Simulation summary

transition-state theory on rev-vdW-DF2//r2SCAN+rVV10 gives (cyclopentadienyl)tris(dimethylamido)hafnium adsorbed on a full inhibitor layer of trimethylamine (bound by NMe3 → C3H8N* + ½ H2; 3.2 per nm²), less one molecule per cell, on bare Ru(0001) surface (1.57 nm² periodic slab, gas held at 10 Pa) (remark: not checked against measurements; with estimated vibrations) a log10 of the equilibrium fractional coverage by the intact molecule, ignoring reactions (250 °C) of -7.7.

transition-state theory on rev-vdW-DF2//r2SCAN+rVV10 gives bis(ethylcyclopentadienyl)ruthenium adsorbed on NH2/NH3-terminated AlN(0001), with NH2 on 3/4 and NH3 on 1/4 of the topmost Al atoms (1.00 nm² periodic slab, gas held at 10 Pa) (remark: not checked against measurements; crowded by its periodic images; the polar slab has an unscreened field) a log10 of the equilibrium fractional coverage by the intact molecule, ignoring reactions (250 °C) of -7.4.